{"compound": "Pd2BiTe", "space_group": "#187", "system": "+1.2% [1-100] uniaxial strain", "method": "HISS", "volume per atom [A^3/atom]": 22}
{"compound": "CH6N4O4", "space_group": "P21/c", "system": "at 4 GPa", "method": "PBEsol+D3", "remark": "doubtful", "average electron effective mass [m0]": 3.31}
{"compound": "Ti2HfMoC4", "space_group": "#12", "method": "rMS-RPBEl", "near-Fermi-level density of states (DOS, window half-width ≈ 0.2 eV) [states/eV per atom]": 0.324}
{"compound": "Al5N3PAs", "space_group": "#160", "system": "using the Ga5N3PAs cell parameters", "method": "r2SCAN", "remark": "doubtful", "near-Fermi-level density of states (DOS, window half-width ≈ 0.2 eV) [states/eV per atom]": 0.074}
{"compound": "ordered CaNbSn0.5Ge0.5", "space_group": "#63", "system": "-1% [010] uniaxial strain", "method": "r²SCAN+SOC", "near-Fermi-level density of states (DOS, window half-width ≈ 0.4 eV) [states/eV per atom]": 0.615}
{"compound": "RbTaP2O8", "space_group": "C2/m", "system": "+1.5% uniaxial strain along [001], other dimensions held", "method": "PBEsol", "remark": "doubtful", "harmonic average of the effective mass of holes over crystal directions [m0]": 3.355}
{"compound": "ordered Hf0.5Ti0.5O2", "space_group": "#113", "system": "+1% equibiaxial strain in (001)", "method": "LDA", "volume per atom [A^3/atom]": 11}
{"compound": "SrMgSi", "space_group": "Pnma", "system": "+2% uniaxial strain along [100], other dimensions held", "method": "PBEsol", "computed Eg [eV]": 0.0}